monoclinic HfO2 [P21/c], defect pair of a lutetium-for-hafnium substitution and a sulfur-for-oxygen substitution (Lu_Hf–S_O), charge 0, spin 1/2, on the O site with 3 Hf at a mean 2.08 Å, about C1 symmetry, nucleus: S with 2 O at 2.35 to 2.57 Å, 3 Hf at 2.44 to 2.76 Å and 1 Lu at 2.89 Å, part of the defect and with the most spin by HSE06 (remark: this charge is never the stable one; the isotropic part lacks core polarization) => smallest-magnitude principal value of the ³³S hyperfine tensor -30.7 MHz, ³³S A-tensor eigenvalue with the middle absolute value -31.2 MHz, ³³S principal hyperfine coupling constant of largest magnitude 149 MHz
alpha-GaN, defect pair of a lithium-for-gallium substitution and a sulfur-for-nitrogen substitution (Li_Ga–S_N), charge +1, spin 1, about Cs symmetry, nucleus: S with 3 Ga at 2.26 to 2.29 Å and 1 Li at 2.29 Å, part of the defect, 3.13 Å from the atom with the most spin by HSE06 (remark: the isotropic part lacks core polarization) => smallest-magnitude principal value of the ³³S hyperfine tensor 11.6 MHz, ³³S A-tensor eigenvalue with the middle absolute value 14.6 MHz, ³³S principal hyperfine coupling constant of largest magnitude 22.1 MHz